DFT results

| formula | symmetry | system | functional | remark | result |
|---|---|---|---|---|---|
| adsorbate-free Co(0001) | - | surface Co atom (bonded to H and 9 Co, and to C of the adsorbate; 0.1 Å above the adsorbate-free surface's top heavy atom) beside reacted RuCp2 (split into C10H9Ru (on Co) and H (on Co)), adsorbed at an areal density of 1.19/nm² | PBEsol ΔSCF on r2SCAN+rVV10 geometries | its lab check passed, but had no case like this; its calibration, in a metal, may not carry over; other products may be lower; about the mean of a spin-split line | cobalt 2p3/2 electron binding energy below the Fermi level after calibration against a single experimental peak 778.13 eV |
| SiGe (F-43m) at a substitutional Ga doping level of 8.7×10²⁰ cm⁻³ (Ge-site dopant fraction x = 3.7%) | - | atomically ordered alloy, neutral dopants on a regular lattice, r2SCAN cell of the dopant-free crystal, SOC off | DFT (r2SCAN) | not checked against measurements | band velocity at E_F normalised to the undoped value after correction for band folding by the dopant array 1; fraction of spectral weight remaining in the unfolded band at the Fermi surface (FS) 94 %; fraction of the band's weight on gallium at the Fermi surface 5.3 %; contribution of the replaced host atom to the band at the Fermi surface before doping 2.2 % |
| amorphous SiO₂ with 4.1 OH/nm² | - | reaction O-H* + SiCl4 → O-SiCl3* + HCl, 10 Pa gas pressure, 1.45 nm² cell | transition-state theory on r2SCAN+rVV10 | not checked against measurements; one patch of a glass that a learned potential made; the slab has a lower form | E_a for desorption of the gaseous product (Arrhenius, 250 °C) 0.30 eV; log10 of the frequency factor for desorption of the gaseous product in s⁻¹ at 250 °C 15.3; log10[k_des(product) (s⁻¹)] at 250 °C 12.4 |
| Cu in bcc Mo at the Σ = 3 symmetric tilt boundary, GB plane (112), rotation axis [1-10] | - | replacing Mo at the most compressed boundary site, coverage of one solute atom per 0.73 nm² | DFT (r2SCAN) | this method missed its lab check | impurity segregation energy with respect to the substitutional position in bulk Mo (negative = attractive) 0.06 eV |
| alpha-gallium nitride | - | Se atom occupying a N lattice site, lowest-energy structure taken separately for each charge | DFT (r2SCAN) | not checked against measurements | lowest principal value of the defect elastic dipole, q = +1, Fermi energy at the valence-band maximum (expansion positive) 18.9 eV; second-largest principal value of the elastic dipole tensor P_ij at q = +1 with the Fermi level at the valence band edge (positive sign for expansion) 21.2 eV; elastic dipole tensor, max. principal value (q = +1, E_F at VBM, > 0 for expansion) 21.2 eV |
| H-covered Ge(110) | - | reaction AsH3(g) + H* → AsH2* + H2(g) (exchange with a surface group; the two bonds swap partners) at a surface Ge atom, 1.36 nm² cell | ωB97M-V//r2SCAN+rVV10 with a CCSD(T) cluster correction | not checked against measurements | activation energy from the adsorbed state 2.26 eV; ΔE_TS with reactants at infinite separation as reference 2.07 eV; backward barrier from the adsorbed products 2.61 eV; overall energy barrier including desorption (largest rise from any state to a later one) 2.26 eV |
| outward hopping of N at the Si termination of TaSi₂(10-12) | - | 1.0 N nm⁻², initial state: lowest-energy site 2.15–4.3 Å deep, final state: lowest-energy site ≤ 2.15 Å deep | rev-vdW-DF2 | not checked against measurements; the saddle leads to a state with a displaced host atom | ZPE-uncorrected overall barrier 0.40 eV |
| [In(NH₃)₅(H₂O)]³⁺ + NH₃ ⇌ [In(NH₃)₆]³⁺ + H₂O in water | - | - | LC-ωPBE-D3(BJ)/SMD//B3LYP-D4 with no outer waters | the same calculation in ωB97M-V/SMD missed its lab check; the method's mean absolute error on like measurements is 8.8 log units | log₁₀ K_bind (25 °C) 5.1 |
| isolated V⁰–In⁰ atom pair | - | pair potential normalized to the Coulomb repulsion of the bare nuclei, lowest electronic state obtained | scalar-relativistic r2SCAN | not checked against measurements; r2SCAN's free V atom has a configuration that isn't the lowest in CCSD(T) | V(r)/[Z₁Z₂e²/(4πε₀r)] at a separation of 1 Å 0.00919; V(r)/[Z₁Z₂e²/(4πε₀r)] at a separation of 1.1 Å 0.00679; V(r)/[Z₁Z₂e²/(4πε₀r)] at a separation of 1.2 Å 0.00499; V(r)/[Z₁Z₂e²/(4πε₀r)] at a separation of 1.3 Å 0.00359; V(r)/[Z₁Z₂e²/(4πε₀r)] at a separation of 1.4 Å 0.00257; V(r)/[Z₁Z₂e²/(4πε₀r)] at a separation of 1.5 Å 0.00183 |
| a 5-atom Ir cluster on bare NiAl(110) | - | lowest form found, unreacted with the surface | RPBE | the same calculation in r2SCAN+rVV10 missed its lab check; a larger cell may hold a lower, longer shape; rests on an intact structure that is metastable against reacting with the surface | E_b = [n E_adatom/slab − E_cluster/slab − (n − 1) E_slab]/n 0.52 eV; E_(N−1) + E_1 − E_N (adsorbed clusters and isolated adatom) 0.72 eV; energy per atom relative to the bulk metal 1.06 eV; E_b = (E_slab + n E_atom − E_cluster/slab)/n 5.47 eV; fragmentation energy, N → 3 + 2 atoms, both fragments adsorbed 0.88 eV |
| w-aluminum nitride | - | Al antisite on the N site, charge -1, spin 1/2, about Cs symmetry, nucleus: Al with 3 N at 1.91 to 1.92 Å and 1 Al at 2.27 Å, 2.27 Å from the atom with the most spin | r2SCAN on HSE06 geometries | - | ²⁷Al quadrupolar coupling constant -2.82 MHz; Voronoi atomic spin population ρ -0.003 electrons |
| P63mc ZnO containing 1.2×10²¹ cm⁻³ of Ti_Zn substitutional defects (2.78% of Zn sites) | - | periodic dopants in charge state q = 0, undoped lattice parameters from r2SCAN, w/o SOC | DFT (r2SCAN) | not checked against measurements | mean energy of the third-lowest Ti d level in the conduction band (above the valence band edge) 4.00 eV; bottom of the third-lowest Ti d level in the conduction band (above the valence band edge) 3.52 eV; top of the third-lowest Ti d level in the conduction band (above the valence band edge) 4.47 eV; filling of the third-lowest Ti d level in the conduction band 0.0 %; share on Ti of the third-lowest Ti d level in the conduction band 58 % |
| CH₃C(C)CHC(C)CH₃(ads) on CN-precovered Ru(0001) with a CN areal density of 2.0 × 10^14 cm⁻² | - | surface cell area 1.02 nm² | rev-vdW-DF2 | - | shortest C-Ru distance (adsorbate C, surface Ru) 1.99 Å; d_max(C-C) within the adsorbate 1.51 Å |
| amorphous In-Zn oxide (In:Zn = 1:3) | - | O atom (neighbours Zn at 1.91 Å (which has 4 O), Zn at 1.92 Å (3 O), Zn at 2.12 Å (5 O), Zn at 2.15 Å (5 O); 3.43 Å from the defect) at an O vacancy (charge +1; the missing O was bonded to 1 In and 3 Zn; nearest metals Zn at 1.9 Å, Zn at 2.0 Å, Zn at 2.4 Å, In at 2.6 Å and Zn at 3.1 Å) | HSE06 on r2SCAN geometries | not checked against measurements; a learned potential made the glass; it may ionize in a larger cell; this form is never the stable one in HSE06 | ¹⁷O isotropic hyperfine coupling constant -21.7 MHz; smallest-magnitude principal component of the oxygen-17 hyperfine interaction -15.8 MHz; intermediate-magnitude ¹⁷O A-tensor principal component -16.1 MHz; largest-magnitude ¹⁷O A-tensor principal component -33.2 MHz |
| In-Ga-Zn oxide (amorphous, 5:1:3 metal atomic ratio) | - | O atom (of a hydroxyl; neighbours In at 2.21 Å (which has 6 O), In at 2.33 Å (6 O), In at 2.44 Å (5 O); H at 1.005 Å; 1.01 Å from the defect) at interstitial H (charge +1; as a hydroxyl; nearest metals In at 2.5 Å, In at 2.6 Å, In at 2.7 Å, In at 2.7 Å and In at 3.0 Å) | r2SCAN with a full core hole | such values missed their lab check; a learned potential made the glass | O K-edge XAS onset shift vs. the same atom in the defect-free structure 1.45 eV; centre-of-gravity shift of the O K-edge absorption spectrum with respect to the same atom in the defect-free cell 1.27 eV |
| vacancy-compensated Y-doped Pca2₁ ZrO₂, Y on 6.25% of cation sites and vacancies on 1.56% of O sites | - | ε_biax = -3%, (001) film, one Zr₃₀Y₂O₆₃ SQS, monodomain, axes: 1 long, 3 along P (P = 0 in fluorite) | DFT (LDA) | not checked against measurements; functionals disagree widely | piezoelectric stress coefficient e33 -0.87 C/m² |
| In-Ga-Zn oxide (amorphous, 4:2:3 metal atomic ratio) | - | O atom (of a hydroxyl; neighbours Zn at 1.98 Å (which has 4 O), Zn at 2.05 Å (4 O), Zn at 2.06 Å (4 O); H at 0.989 Å; 0.99 Å from the defect) at interstitial H (charge +1; as a hydroxyl; nearest metals Zn at 2.3 Å, Zn at 2.4 Å, Zn at 2.8 Å, In at 2.9 Å and Zn at 2.9 Å), 1 eV smearing, energy calibration from the experimental ZnO peak position | LAK with a full core hole on r2SCAN geometries | such values missed their lab check; a learned potential made the glass | photon energy at which the O K-edge absorption cross section first reaches 0.25 Mb 533.95 eV; centroid energy of the O K-edge absorption spectrum between 528 and 548 eV 539.61 eV; location of the 1st of 3 maxima in the O K-edge absorption cross-section 536.3 eV; absorption peak position E_peak at the O K edge (peak 2 of 3) 538.8 eV; energy of the 3rd of 3 peaks in the O K-edge XAS spectrum 544.0 eV |
| zinc-blende gallium arsenide | - | Ga vacancy defect next to a N atom occupying an As lattice site, charge -2, spin 1/2, about C1 symmetry, nucleus: Ga with 4 As at 2.46 to 2.50 Å, 2.47 Å from the atom with the most spin | hybrid DFT (HSE06) | - | Voronoi atomic spin population ρ 0.036 electrons; net s-electron spin within the atom's projector augmented-wave sphere 0.002 electrons; N_p↑ − N_p↓ in the atom's PAW sphere 0.022 electrons; N_d↑ − N_d↓ in the atom's PAW sphere 0.006 electrons |
| palladium silicide (Pd₂Si) | P-62m | stoichiometric composition | r2SCAN + transition-state theory with r2SCAN vibrations | this method missed its lab check on diffusion in compounds; the vibrations may not be converged with the k-points; the crystal distorts easily, so it may depend on the cell; may be far off, as the crystal is nearly unstable; a lower path may exist | log10 of the mass-transport (non-tracer) diffusion coefficient of Si along the c axis in cm²/s at 100 °C -16.2; log10 of the mass-transport (non-tracer) diffusion coefficient of Si along the c axis in cm²/s at 300 °C -13.1; log10 of the mass-transport (non-tracer) diffusion coefficient of Si along the c axis in cm²/s at 400 °C -12.5; pre-exponential factor of the net-transport (non-tracer) diffusion coefficient of Si along the c axis 5e-09 cm²/s |
| the gas-phase dissociative ionization e⁻ + BCl2(Me-amd) → BCl2⁺ + Me-amd + 2 e⁻ | - | Me-amd: N,N'-dimethylacetamidinato | B2GP-PLYP-D3(BJ)//ωB97X-D3(BJ) | not checked against measurements | thermochemical reaction threshold ΔE(0 K) 12.71 eV |
| initially unpassivated InP(110) with hydrogen adsorbed to an areal density of 5.4 atoms/nm² | - | reaction H(g) → H(surface), 1.47 nm² surface cell | r2SCAN+rVV10 | this method missed its lab check on metals | mean energy change of the reaction on going from zero to this coverage -2.55 eV |
| third transition state in the aqueous cleavage of the Sc-O bond of Sc(OH)2(H2O)-OSc(OH)2(H2O) (a cluster model of Sc2O3) by H2O2 (keeping its O-O bond) | - | 3 further explicit waters, etchant at 1 mol/L, a path on which the metal first binds the new group; at this point: Sc-O breaks | ωB97M-V/SMD//B3LYP-D4 | - | Sc-O WBO (bond to leaving group) 0.08; IAO charge on the central Sc atom 1.38 e; IAO charge on the leaving O -0.87 e |
| amorphous Al2O3 with 7.2 OH per nm² | - | reaction SiMe3(OMe) → SiMe3* + OMe* (SiMe3(OMe) = methoxytrimethylsilane), 1.11 nm² cell | r2SCAN+rVV10 | not checked against measurements; one patch of a glass that a learned potential made; the product is barely a minimum; the slab has a lower form | reaction energy to the adsorbed products, relative to the separated reactants -0.08 eV |
| clean Cu(111) vs. amorphous SiO₂ with 4.1 OH/nm² | - | initial uptake of HfCl4 after the inhibitor methanethiol (100 Pa; a layer with a one-molecule gap in each cell wherever it stays), under 10 Pa of precursor | transition-state theory on r2SCAN+rVV10 (no better than guessing on published processes) | this method missed its lab check on sticking probabilities; first steps on ideal surfaces, not a film's selectivity; one patch of a glass that a learned potential made; the slab has a lower form; this approach missed its lab check on selectivity | log10 of the ratio of the uptake rate on Cu(111) to that on SiO₂ at 150 °C 0.0 |